First-principles data

[SevenNet-l3i5 (machine-learned potential)] Al3CuRh2 in P4/mmm, tetragonal (remark: without LO-TO splitting): highest zone-center phonon = 365 cm⁻¹
[r²SCAN+rVV10] FeSeSN3Cl2 in P-1: volume = 18.4 Å³ per atom
[GGA-PBEsol] CuO8P2Zn2 in P-1, triclinic, -3.6% (100) biaxial strain, out-of-plane dimension fixed: largest spin moment on one atom = 0.622 μB, energy relative to the unstrained cell = 21.01 meV/atom, mean in-plane stress, positive in tension = -8.613 GPa
[HSEsol] CrB-type scandium monosilicide: theoretical band gap = 0.00 eV; vs experiment: band gap = 0 eV (metallic, no gap)
[MACE-MPA-0 (machine-learned potential)] B2 iron monoaluminide, under +3% shear between [001] and [110]: energy relative to the unstrained cell = 4.653 meV/atom, shear stress = 4.265 GPa
[GGA-PBEsol] O3Rb2Sn2 in R-3m, rhombohedral, under +1.2% shear between [1-100] and [0001]: lowest optical phonon at the zone centre (negative if imaginary) = 41.59 cm⁻¹
[optB88-vdW] CFN in I4mm, tetragonal (remark: doubtful): hole mass (harmonic mean over directions) = 3.729 m_e
[DD-RSH-CAM] CaHfO3 in R-3: theoretical band gap = 8.14 eV
[PET-OMat-S (machine-learned potential)] As3Cd2PPbSn in P1, triclinic, (001) plane strained biaxially by +1%: energy relative to the unstrained cell = 1.062 meV/atom, mean in-plane stress, positive in tension = 0.565 GPa
[DFT-LDA] C2Hf3S2Ti in P-3m1, trigonal: density of states within about 0.4 eV of the Fermi level = 0.223 states/eV per atom
[GGA-PBEsol] AlIn3N3Sb in Pm, monoclinic: density of states within about 0.2 eV of the Fermi level = 0.197 states/eV per atom
[GGA-PBEsol] MnPd2PtNi4 in P4/mmm: lowest optical phonon at the zone centre (negative if imaginary) = 109.6 cm⁻¹
[HSE] Hf2PdP in Cmcm: formation energy = -0.99 eV per atom
[GGA-PBEsol] TiNbC in R3m: volume = 13.3 Å³ per atom
[MACE-MPA-0 (machine-learned potential)] AgCl6MnSnTl in R3, rhombohedral (remark: without LO-TO splitting): highest zone-center phonon = 247 cm⁻¹
[GGA-PBEsol] FeNSc3 in Pm-3m, cubic: bulk modulus = 111 GPa
[GGA-PBEsol] B4Li4SSe6Te in P1, triclinic: electron effective mass = 0.43 electron masses
[GGA-PBEsol] Ti2WSn in Cmcm: volume = 16.7 Å³ per atom
[PET-OMat-S (machine-learned potential)] NiAs-type magnesium selenide: volume = 21.0 Å³ per atom
[r²SCAN] MoO8Tl2W in Cmmm, orthorhombic: density = 8.561 g/cm³, mean distance to the nearest neighbour = 1.976 Å
[HSE] Ba4CuAgO8 in Cmmm (remark: doubtful: it includes the strain energy of another functional's geometry): formation energy = -1.58 eV per atom
[MACE-MPA-0+D3(BJ) (machine-learned potential)] Al4As5In2Sb in P3m1, trigonal: volume = 25.5 Å³ per atom
[WC] Fe5MnNi2 in I4/mmm, tetragonal: magnetic moment = 2.13 μB per atom
[DFT-LDA] CaCl4Ge in C2/m, monoclinic, lattice fixed to that of CaSnCl4 (remark: doubtful): electron effective mass = 0.82 electron masses
[DFT-LDA] PSnTe2Y4 in Cmmm, orthorhombic, P2/m ordered phase, 62% dissimilar pairs (remark: doubtful: it includes the strain energy of another functional's geometry): energy relative to the P2/m order with 46% unlike pairs = 36.12 meV/atom
[HSE] cubic Heusler Mn3Ge in Fm-3m: theoretical band gap = 0.00 eV; vs experiment: Mn3Ge (phase not stated): band gap = 0 eV (a metal, no gap)
[GGA-PBEsol] AlFeGe in I4mm, tetragonal: volume = 12.9 Å³ per atom
[r²SCAN] LuN2OTa in P4mm, tetragonal, at p = 10 GPa: volume = 12.6 Å³ per atom
[GGA-PBEsol] Ca3Ge5P6Sn in Cm, monoclinic: formation energy = -0.48 eV per atom
[optB88-vdW] Al3CuRh4 in R-3m, rhombohedral, -0.5% uniaxial deformation along [1-100]: density of states within about 0.2 eV of the Fermi level = 0.358 states/eV per atom
[r²SCAN+rVV10] PdCo3SiGe3 in Cm, -1.6% biaxial strain in the (100) plane: density of states within about 0.2 eV of the Fermi level = 0.475 states/eV per atom, energy relative to the unstrained cell = 4.590 meV/atom, mean in-plane stress, positive in tension = -3.644 GPa
[rev-vdW-DF2] carbon dioxide in Cmce, orthorhombic: median energy of the optical transitions = 8.947 eV